Formula	Symmetry	Case	Theory	V/N [Å^3/atom]
Co₈NiAg	P3m1	(112̄0)-plane biaxial strain: +2%	DFT-PBEsol	11